DFT results

Formula  Space group  Case  Theory  Remark  Result
RuSi  Pm-3m  free-standing 1.02 nm thick (100) film, 7 atomic layers, both faces Si-terminated  RPBE on rescaled r2SCAN geometries  this method missed its lab check on elements' work functions  WF 5.00 eV
orthorhombic TiSi2 (titanium disilicide)  Fddd  self-supporting film (orientation (001), thickness 1.07 nm), a < b < c setting, 5 atomic planes, ordered O adatoms on the top face, coverage 5.1 nm⁻²  PBEsol on rescaled r2SCAN geometries  this method missed its lab check on elements' work functions  (Φ_top + Φ_bottom)/2 3.86 eV
clean Cu(110) surface after uptake of 11.2 F atoms/nm²  -  cell area 0.72 nm²  r2SCAN+rVV10  a rebuilt layer, which a real surface needn't reach; this method missed its lab check on level shifts  φ 5.92 eV; modification-induced work function change, ΔΦ 1.37 eV
NiSi  Pnma  free-standing 0.77 nm thick (100) film, 12 atomic layers, both faces Si-terminated and cut 0.87 Å above the next Ni layer, with 5.4 F atoms/nm² adsorbed in an ordered layer on the top face  PBEsol on rescaled r2SCAN geometries  this method missed its lab check on elements' work functions  (Φ_top + Φ_bottom)/2 5.40 eV
Pd(100) substrate with a pseudomorphic W coating  -  film thickness 1 ML  r2SCAN+rVV10  the slab's magnetism may be an artefact  work function (WF) 5.39 eV; minimum interatomic distance between the first monolayer and substrate Pd 2.70 Å; net Bader charge per atom of the first layer 0.37 e; absolute value of the Hirshfeld-projected spin moment per atom, top layer 0.00 Bohr magnetons; d-band center of the top layer relative to the Fermi level -0.08 eV
Ta(110) substrate with a pseudomorphic Fe coating  -  film thickness 1 ML  r2SCAN+rVV10  -  work function (WF) 3.94 eV; minimum interatomic distance between the first monolayer and substrate Ta 2.53 Å; net Bader charge per atom of the first layer -0.26 e; absolute value of the Hirshfeld-projected spin moment per atom, top layer 2.72 Bohr magnetons; d-band center of the top layer relative to the Fermi level -1.04 eV
Mo  Im-3m  free-standing 0.94 nm diameter [111] nanowire, 12 atoms per repeat  PBEsol on rescaled r2SCAN geometries  this method missed its lab check on elements' work functions  WF 4.30 eV
rhodium (111) substrate carrying an adsorbed layer of atomic zinc  -  A = 1.01 nm²  rev-vdW-DF2  -  φ (coverage 1.0 nm⁻²) 5.01 eV; mean Bader partial charge summed over each adsorbate, at 1.0 adsorbates per square nanometer 0.32 e; φ (coverage 15.9 nm⁻²) 4.66 eV; mean Bader partial charge summed over each adsorbate, at 15.9 adsorbates per square nanometer 0.15 e; φ (coverage 18.9 nm⁻²) 4.47 eV; mean Bader partial charge summed over each adsorbate, at 18.9 adsorbates per square nanometer 0.11 e
NO(ads) layer on ZrSi2(021) (Si-term., c < a < b)  -  A = 0.92 nm²  rev-vdW-DF2  the surface itself rearranges; at best metastable in rev-vdW-DF2; lies above a mixture of thinner and denser layers in rev-vdW-DF2  φ (coverage 4.4 nm⁻²) 5.30 eV; mean Bader partial charge summed over each adsorbate, at 4.4 adsorbates per square nanometer -1.93 e; φ (coverage 6.6 nm⁻²) 5.47 eV; mean Bader partial charge summed over each adsorbate, at 6.6 adsorbates per square nanometer -2.05 e
adsorbed layer of CH3CH(CH2)CH3 on Al-terminated RuAl(100)  -  A = 1.07 nm²  rev-vdW-DF2  a forced packing, past saturation  φ (coverage 6.5 nm⁻²) 4.15 eV; mean Bader partial charge summed over each adsorbate, at 6.5 adsorbates per square nanometer -0.75 e; φ (coverage 8.4 nm⁻²) 3.60 eV; mean Bader partial charge summed over each adsorbate, at 8.4 adsorbates per square nanometer -0.71 e
hexagonal Ru (ruthenium)  P63/mmc  isolated [0001] nanowire with a diameter of 1.22 nm, made, 37 atoms per period  RPBE on rescaled r2SCAN geometries  this method missed its lab check on elements' work functions  WF 4.40 eV
Cl overlayer of adatoms on Al-terminated Al3Ti(110)  -  A = 1.4 nm²  rev-vdW-DF2  the surface itself rearranges; at best metastable in rev-vdW-DF2; may be far too high, as forms that rebuild the surface were set aside  φ (coverage 8.6 nm⁻²) 5.17 eV; mean Bader partial charge summed over each adsorbate, at 8.6 adsorbates per square nanometer -0.83 e
N(CH3)2 adlayer on the Si-terminated PtSi(011) surface (axes b < a < c)  -  A = 1.58 nm²  rev-vdW-DF2  the surface itself rearranges  φ (coverage 5.7 nm⁻²) 3.19 eV; mean Bader partial charge summed over each adsorbate, at 5.7 adsorbates per square nanometer -0.75 e
clean (100) surface of TiN  -  full inhibitor layer of imidazole (bound by imidazole → C3H3N2* + ½ H2), 1.78 nm² supercell, coverage of 3.9 molecules/nm²  r2SCAN+rVV10  -  E_vac − EF 5.37 eV
Cl-adatom-covered β-Mo2N(001) (Mo/N-terminated)  -  A = 1.08 nm²  rev-vdW-DF2  a forced packing, past saturation  φ (coverage 12.0 nm⁻²) 5.96 eV; mean Bader partial charge summed over each adsorbate, at 12.0 adsorbates per square nanometer -0.40 e
cubic Au (gold)  Fm-3m  self-supporting film (orientation (111), thickness 0.48 nm), 2 ML thick  DFT-r2SCAN  this method missed its lab check on elements' work functions  WF 5.45 eV
clean Ag(100)  -  cell area 1.33 nm²  rev-vdW-DF2//r2SCAN+rVV10  -  φ 4.53 eV
N(CH3)2(ads) layer on MoSi2(110) (tetragonal phase, Mo/Si-term.)  -  A = 1.25 nm²  rev-vdW-DF2  a forced packing, past saturation  φ (coverage 6.4 nm⁻²) 3.29 eV; mean Bader partial charge summed over each adsorbate, at 6.4 adsorbates per square nanometer -0.51 e
clean Al(111) surface after uptake of 10.9 N atoms/nm²  -  cell area 0.83 nm²  rev-vdW-DF2//r2SCAN+rVV10  a rebuilt layer, which a real surface needn't reach; r2SCAN+rVV10 missed its lab check on level shifts  φ 4.14 eV; modification-induced work function change, ΔΦ -0.10 eV
Fe(100) substrate with a pseudomorphic Re coating  -  3 ML  r2SCAN+rVV10  -  work function (WF) 4.72 eV; minimum interatomic distance between the first monolayer and substrate Fe 2.53 Å; net Bader charge per atom of the first layer -0.14 e; absolute value of the Hirshfeld-projected spin moment per atom, top layer 0.01 Bohr magnetons; d-band center of the top layer relative to the Fermi level -0.73 eV
TaP  I41md  free-standing 0.77 nm diameter [110] nanowire, 14 atoms per repeat, as Ta7P7  DFT-r2SCAN  this method missed its lab check on elements' work functions; partly reconstructed from the ideal cut  WF 4.45 eV
Pt(111) substrate with a pseudomorphic V coating  -  3 ML  r2SCAN+rVV10  the slab's magnetism may be an artefact  work function (WF) 4.15 eV; minimum interatomic distance between the first monolayer and substrate Pt 2.61 Å; net Bader charge per atom of the first layer 0.49 e; absolute value of the Hirshfeld-projected spin moment per atom, top layer 1.59 Bohr magnetons; d-band center of the top layer relative to the Fermi level 0.71 eV
Ag(111) substrate with a pseudomorphic Ru coating  -  film thickness 1 ML  r2SCAN+rVV10  -  work function (WF) 5.15 eV; minimum interatomic distance between the first monolayer and substrate Ag 2.82 Å; net Bader charge per atom of the first layer -0.01 e; absolute value of the Hirshfeld-projected spin moment per atom, top layer 1.76 Bohr magnetons; d-band center of the top layer relative to the Fermi level -0.97 eV
Rh(111) substrate with a pseudomorphic Ni coating  -  film thickness 1 ML  r2SCAN+rVV10  the slab's magnetism may be an artefact  work function (WF) 4.58 eV; minimum interatomic distance between the first monolayer and substrate Rh 2.54 Å; net Bader charge per atom of the first layer 0.08 e; absolute value of the Hirshfeld-projected spin moment per atom, top layer 1.03 Bohr magnetons; d-band center of the top layer relative to the Fermi level -1.76 eV
hexagonal WC (tungsten carbide)  P-6m2  self-supporting film (orientation (11-20), thickness 1.75 nm), 12 ML thick  RPBE on rescaled r2SCAN geometries  this method missed its lab check on elements' work functions  WF 4.48 eV
layer of Co adatoms on the (110) surface of CoAl with mixed Al-Co termination  -  A = 0.91 nm²  rev-vdW-DF2  lies above a mixture of thinner and denser layers in rev-vdW-DF2  φ (coverage 4.4 nm⁻²) 4.40 eV; mean Bader partial charge summed over each adsorbate, at 4.4 adsorbates per square nanometer -0.28 e; φ (coverage 8.8 nm⁻²) 4.78 eV; mean Bader partial charge summed over each adsorbate, at 8.8 adsorbates per square nanometer -0.28 e; φ (coverage 11.0 nm⁻²) 4.69 eV; mean Bader partial charge summed over each adsorbate, at 11.0 adsorbates per square nanometer -0.26 e
NH overlayer on Ni(111)  -  A = 0.85 nm²  rev-vdW-DF2  the surface itself rearranges; at best metastable in rev-vdW-DF2  φ (coverage 15.3 nm⁻²) 3.25 eV; mean Bader partial charge summed over each adsorbate, at 15.3 adsorbates per square nanometer -0.56 e
NbP  I41md  free-standing 0.66 nm diameter [110] nanowire, 10 atoms per repeat, as Nb5P5  RPBE on rescaled r2SCAN geometries  this method missed its lab check on elements' work functions; partly reconstructed from the ideal cut  WF 4.26 eV
pseudomorphic W on Nb(100)  -  3 monolayers  r2SCAN+rVV10  -  work function (WF) 4.07 eV; minimum interatomic distance between the first monolayer and substrate Nb 2.79 Å; net Bader charge per atom of the first layer -0.33 e; absolute value of the Hirshfeld-projected spin moment per atom, top layer 0.65 Bohr magnetons; d-band center of the top layer relative to the Fermi level 0.12 eV
pseudomorphic Re on Rh(100)  -  2 monolayers  r2SCAN+rVV10  -  work function (WF) 4.88 eV; minimum interatomic distance between the first monolayer and substrate Rh 2.68 Å; net Bader charge per atom of the first layer 0.30 e; absolute value of the Hirshfeld-projected spin moment per atom, top layer 0.00 Bohr magnetons; d-band center of the top layer relative to the Fermi level -0.88 eV
cubic IrAl  Pm-3m  isolated [100] nanowire with a diameter of 1.17 nm, made, 24 atoms/cell, cell formula Al12Ir12  RPBE on rescaled r2SCAN geometries  this method missed its lab check on elements' work functions  WF 4.47 eV
hexagonal TaN (tantalum nitride)  P-6m2  self-supporting film (orientation (0001), thickness 0.72 nm), 5 atomic layers, Ta-terminated on both sides, ordered O adlayer of 6.7 atoms/nm² on the top surface  PBEsol on rescaled r2SCAN geometries  this method missed its lab check on elements' work functions  (Φ_top + Φ_bottom)/2 5.22 eV